Computed values

- a-InGaZnO (In:Ga:Zn = 2:1:3), In atom (bonded to 6 O; 2.31 Å from the defect) at an O vacancy with one H 3.7 Å away (charge +1; as H on metal; the missing O was bonded to 3 In and 2 Zn; the metals nearest to the vacant site are Zn at 2.2 Å, In at 2.2 Å, In at 2.3 Å, In at 2.5 Å and Zn at 2.5 Å): r2SCAN (remark: not checked against measurements; a learned potential made the glass; without the cell's charged background, about 0.2 eV higher per unit of positive charge; with the core hole its sign may differ) initial-state In 1s core-level shift (CLS) from the mean In binding energy in the defect-free film -0.07 eV, initial-state In 1s core-level binding energy shift relative to the same atom in the defect-free structure 0.10 eV
- amorphous In-Ga oxide (In:Ga = 3:1), In atom (bonded to 5 O; 3.42 Å from the defect) at interstitial H (charge +1; as a hydroxyl; nearest metals In at 2.7 Å, In at 2.7 Å, In at 2.8 Å, In at 2.9 Å and In at 3.0 Å): r2SCAN (remark: not checked against measurements; a learned potential made the glass; includes a lasting rearrangement of the glass; without the cell's charged background, about 0.2 eV higher per unit of positive charge; with the core hole its sign may differ) initial-state In 1s core-level shift (CLS) from the mean In binding energy in the defect-free film 0.26 eV, initial-state In 1s core-level binding energy shift relative to the same atom in the defect-free structure 0.00 eV
- amorphous In-Zn oxide (In:Zn = 1:1), In atom (neighbours O at 2.13, 2.19, 2.20, 2.23 and 2.26 Å; H at 1.95 Å; nearest metal Zn at 3.07 Å; 1.95 Å from the defect) at an O vacancy holding one H (charge -1; as H on metal; the missing O was bonded to 3 In; nearest metals In at 2.1 Å, In at 2.2 Å, In at 2.3 Å, Zn at 3.1 Å and Zn at 3.2 Å): r2SCAN (remark: not checked against measurements; a learned potential made the glass; it may ionize in a larger cell; metals trap two of the electrons, and in HSE06 such forms are almost never as stable as charge +1; without the cell's charged background, about 0.2 eV higher per unit of positive charge; with the core hole its sign may differ) initial-state In 1s core-level shift (CLS) from the mean In binding energy in the defect-free film 0.12 eV, initial-state In 1s core-level binding energy shift relative to the same atom in the defect-free structure 0.25 eV
- amorphous InZnO_x (In/Zn = 2/1), In atom (neighbours O at 2.06, 2.13, 2.20 and 2.21 Å; H at 1.77 Å; nearest metal Zn at 3.24 Å; 1.77 Å from the defect) at an O vacancy holding two H (charge +2; as one H on metal and a hydroxyl; the missing O was bonded to 4 In; nearest metals In at 2.1 Å, In at 2.3 Å, In at 2.3 Å, In at 2.7 Å and Zn at 3.7 Å): r2SCAN (remark: not checked against measurements; a learned potential made the glass; without the cell's charged background, about 0.2 eV higher per unit of positive charge; with the core hole its sign may differ) initial-state In 1s core-level shift (CLS) from the mean In binding energy in the defect-free film 0.24 eV, initial-state In 1s core-level binding energy shift relative to the same atom in the defect-free structure 0.25 eV